α-Al$_{2}$O$_{3}$, complex formed by the H interstitial and a Mg atom occupying an Al lattice site (H$_\text{i}$–Mg$_\text{Al}$), charge 0, C1 symmetry, local vibrational mode: the 2nd highest of 3, a bend or wag of H across its bond to O | RPBE at r2SCAN's lattice | harmonic wavenumber: 1346 cm-1
SiO$_{2}$(101) (α-cristobalite, 4.9 single silanols/nm²), band of the O-H stretch of OH bonded to Hf (one mode per cell) at the reacting site after the step Hf-O-H* + HfCl4 → Hf-O-HfCl3* + HCl (earlier: HfCl4 binds at O-H and loses Cl as HCl, then H2O replaces the grafted group's Cl with OH, releasing HCl (three times)), A$_{cell}$ = 1.6 nm² | DFT-PBEsol (remark: such values missed their lab check in r2SCAN+rVV10; the product may have lower forms) | harmonic wavenumber: 3755 cm-1
otherwise H-covered Si(110), band of the symmetric Si-Cl stretch of Cl bonded to Si (mixed with the Si-Si stretch of Si bonded to three Cl and Si; one mode per cell) at the reacting site after the step SiHCl3(g) → SiCl3* + H* (at two bonded surface atoms (bare Si and bare Si)), 1.3 nm² cell | r2SCAN+rVV10 (remark: the product may have lower forms) | harmonic wavenumber: 526 cm-1 | harmonic frequency with H replaced by D: 528 cm-1
diamond (C), H interstitial (H$_\text{i}$), charge 0, D3d symmetry, local vibrational mode: the only one | PBEsol at r2SCAN's lattice (remark: rough, as the stretch pulls hard on its neighbours) | harmonic wavenumber: 2819 cm-1
otherwise H-covered Ge(001)-2×1, with its top layer of Si, band of the scissor of SiH2 bonded to two Ge (one mode per cell) at the reacting site before the step Cl* + H* → HCl(g) (with both atoms from the first of two neighbouring top atoms that aren't dimerised (SiH-Cl and SiH-H); each site atom also has an outer H), A$_{cell}$ = 2.6 nm² | rev-vdW-DF2 | harmonic wavenumber: 872 cm-1
pristine β-Si$_{3}$N$_{4}$(0001), band of the rock of CH3 bonded to N (the 2nd highest in wavenumber of 3 such; 6 modes per cell) at the reacting site after the step Hf(NEtMe)4 → Hf(NEtMe)3* + NEtMe*, A$_{cell}$ = 1.5 nm² | DFT-PBEsol (remark: such values missed their lab check in r2SCAN+rVV10; the product may have lower forms) | intensity-weighted average harmonic wavenumber: 1121 cm-1
hexagonal La$_{2}$O$_{3}$ (P$\bar{3}$m1), Al atom occupying a La lattice site (AlLa), charge 0, C3 but nearly C3v symmetry, local vibrational mode: the highest of 3, 2-fold degenerate | RPBE at r2SCAN's lattice (remark: its lab check passed, but had no case like this) | harmonic wavenumber: 655 cm-1
gaseous AlO2⁻, singlet, anion of: aluminium dioxide | ωB97X-D3(BJ) | harm. freq. (mode 1/4, ascending): 279 cm-1 | harm. freq. (mode 2/4, ascending): 282 cm-1 | harm. freq. (mode 3/4, ascending): 821 cm-1 | harm. freq. (mode 4/4, ascending): 1172 cm-1
Ga1 In1 O4 Zn1 (P2/m), complex formed by a N atom occupying an O lattice site and an Al atom occupying a Ga lattice site (NO–AlGa), Ga and Zn ordered in rows, charge +2, C1 but nearly Cs symmetry, local vibrational mode: the highest of 4 found about its light atoms, mainly a stretch of O-N | HSE06 at r2SCAN's lattice (remark: its lab check passed, but had no case like this; the defect has a further local mode, which wasn't calculated) | harmonic wavenumber: 1141 cm-1
wurtzite GaN (P6$_{3}$mc), N-on-Ga antisite (NGa), charge +2, Cs symmetry, local vibrational mode: the highest of 7, mainly a stretch of N-N | DFT-r2SCAN | harmonic wavenumber: 1153 cm-1 | harmonic LVM frequency (defect nitrogen as ¹⁵N instead of ¹⁴N): 1130 cm-1 | harmonic LVM frequency (¹⁵N instead of ¹⁴N on one atom 1.30 Å away from the defect nitrogen): 1140 cm-1
bare Ru(0001), band of the in-plane vibration of H bonded to three Ru (the higher in wavenumber of 2 such; one mode per cell) at the reacting site before the step NMe2* + H* → HNMe2 (earlier: HNMe2 dissociates at a bond to H), 1.0 nm² cell | DFT-PBEsol (remark: such values missed their lab check in r2SCAN+rVV10) | harmonic wavenumber: 884 cm-1
monoclinic ZrO2 (P21/c), Nb on Zr's site next to interstitial H, charge 0, C1 symmetry, local vibrational mode: the 3rd highest of 3 | PBEsol at r2SCAN's lattice | harmonic wavenumber: 926 cm-1
ordered Hf$_{0.5}$Zr$_{0.5}$O$_{2}$ (Pc), complex formed by the H interstitial and a F atom occupying an O lattice site (H$_\text{i}$–F$_\text{O}$), polar orthorhombic phase, Hf and Zr in alternate (001) planes, charge 0, at a 3-fold site of O, C1 symmetry, local vibrational mode: the 2nd highest of 3 | HSE06 at r2SCAN's lattice | harmonic frequency calculated in the 96-atom host supercell with one k-point: 1217 cm-1
wurtzite AlN, complex formed by the N self-interstitial and the H interstitial (N$_\text{i}$–H$_\text{i}$), charge -2, Cs symmetry, local vibrational mode: the 2nd highest of 4 | HSE06 at r2SCAN's lattice | harmonic frequency calculated in the 72-atom host supercell with one k-point: 1371 cm-1
gaseous AlOI, name: iodooxoaluminium | ωB97X-D3(BJ) | harm. freq. (mode 1/4, ascending): 166 cm-1 | harm. freq. (mode 2/4, ascending): 168 cm-1 | harm. freq. (mode 3/4, ascending): 338 cm-1 | harm. freq. (mode 4/4, ascending): 1137 cm-1
gaseous ClF3⁻, doublet, anion of: chlorine trifluoride | ωB97X-D3(BJ) | harm. freq. (mode 1/6, ascending): 138 cm-1 | harm. freq. (mode 2/6, ascending): 236 cm-1 | harm. freq. (mode 3/6, ascending): 322 cm-1 | harm. freq. (mode 4/6, ascending): 370 cm-1 | harm. freq. (mode 5/6, ascending): 488 cm-1 | harm. freq. (mode 6/6, ascending): 538 cm-1
OH-covered monoclinic HfO$_{2}$($\bar{1}$11) (2.3 terminal OH nm⁻², 2.3 bridging OH nm⁻²), band of the C-O stretch of CO bonded to Mo (the higher in wavenumber of 2 such; one mode per cell) at the reacting site after the step Mo(CO)6 → Mo(CO)5* + CO, A$_{cell}$ = 1.3 nm² | rev-vdW-DF2 (remark: such values missed their lab check in r2SCAN+rVV10; the product may have lower forms) | harmonic wavenumber: 2067 cm-1
gaseous PtOBr⁺, triplet, cation of: bromooxoplatinum | ωB97X-D3(BJ) | harm. freq. (mode 1/3, ascending): 125 cm-1 | harm. freq. (mode 2/3, ascending): 307 cm-1 | harm. freq. (mode 3/3, ascending): 916 cm-1